Simulation summary

Task: estimate the r²SCAN result for a P interstitial defect (Pᵢ) in TiSi₂ (space group Fddd) (most stable configuration, P on the site of a displaced Si atom, 5 Ti and 9 Si neighboring P, host Si left off lattice positions, P from PH₃ with H₂ evolution) (remark: not checked against measurements; the lowest interstitial has a host atom off its site, which may take a high barrier to reach; in the undisturbed crystal it would dissolve less, bind to vacancies more strongly and perhaps move faster).
Answer: solution energy (without zero-point energy) 2.03 eV and solution energy (with zero-point energy) 1.84 eV

Task: estimate the RPBE on rescaled r2SCAN geometries result for a S interstitial defect (Sᵢ) in WN (space group Pm3̄m) (minimum-energy configuration, S_N plus kicked-out N, S coordination 4 W + 8 N, off-lattice host N, S₂(g) as the S reservoir) (remark: not checked against measurements; the lowest interstitial has a host atom off its site, which may take a high barrier to reach; in the undisturbed crystal it would dissolve less, bind to vacancies more strongly and perhaps move faster).
Answer: solution energy (without zero-point energy) 2.66 eV and solution energy (with zero-point energy from r2SCAN) 2.71 eV

Q: What does PBEsol on r2SCAN geometries give for K on Si's site in Pd2Si (space group P-62m) (the lowest of the inequivalent sites) (remark: not checked against measurements)?
A: The solution energy (against bulk K and bulk Si) is 4.18 eV.

Task: estimate the PBEsol on r2SCAN geometries result for Rh at the Ta position (RhTa) in Ta₂AlC (space group P6₃/mmc) (remark: not checked against measurements).
Answer: solution energy (against bulk Rh and bulk Ta) 1.66 eV